DFT results

Calculations on a (010) slab of Cu₄Au (space group #71) (film thickness 5.3 Å) with r2SCAN yield an average nearest-neighbour interatomic distance of 2.506 angstrom, a film thickness measured between the outermost atomic centers of 3.801 angstrom and a minimum nearest-neighbour distance of 2.458 angstrom. With r2SCAN, we obtain for a (0001) slab of Co₅Ru₂ (space group #166) (film thickness 14.2 Å) an average nearest-neighbour interatomic distance of 2.508 angstrom, a film thickness measured between the outermost atomic centers of 12.12 angstrom and a minimum nearest-neighbour distance of 2.484 angstrom. With r2SCAN, we obtain for a (010) slab of AlInBSb₃ (space group #8) (film thickness 8.3 Å) an average nearest-neighbour interatomic distance of 2.434 angstrom, a film thickness measured between the outermost atomic centers of 6.999 angstrom and a minimum nearest-neighbour distance of 2.252 angstrom. Calculations on a (100) slab of InRh₂Hf₂ (space group #127) (film thickness 3.8 Å) with r2SCAN yield an average nearest-neighbour interatomic distance of 2.695 angstrom, a film thickness measured between the outermost atomic centers of 2.619 angstrom and a minimum nearest-neighbour distance of 2.601 angstrom. Calculations on a sheet of SnGeBi4Se8 (space group Cm) (2 layers) with r2SCAN+D3(BJ) yield an average nearest-neighbour interatomic distance of 2.817 angstrom, a thickness excluding van der Waals radii of 24.32 angstrom and a mean interlayer spacing ⟨d⟩ of 13.55 angstrom. With r2SCAN, we obtain for a (101̄0) slab of Al₃IrHf₃Si₂ (space group #189) (film thickness 22.7 Å) an average nearest-neighbour interatomic distance of 2.595 angstrom, a film thickness measured between the outermost atomic centers of 21.43 angstrom and a minimum nearest-neighbour distance of 2.507 angstrom. Calculations on a (010) slab of Ti₂HfMg₃N₆ (space group #12) (film thickness 13.8 Å) with HSE06 yield an average nearest-neighbour interatomic distance of 2.045 angstrom, a film thickness measured between the outermost atomic centers of 12.29 angstrom and a minimum nearest-neighbour distance of 1.936 angstrom. With r2SCAN, we obtain for a (112̄0) slab of cesium hexafluoroiodate(V) (space group #148) (film thickness 8.1 Å) an average nearest-neighbour interatomic distance of 2.094 angstrom, a film thickness measured between the outermost atomic centers of 6.602 angstrom and a minimum nearest-neighbour distance of 1.900 angstrom.